LaYNb₄Ru₆ (space group I4/mmm, No. 139) / MACE-MPA-0 (machine-learned potential) / formation enthalpy -0.3 eV/atom
La₂W₄PbSiGe₂C₂ (space group I4mm, No. 107) / LDA (remark: doubtful: it includes the strain energy of another functional's geometry) / formation enthalpy -0.2 eV/atom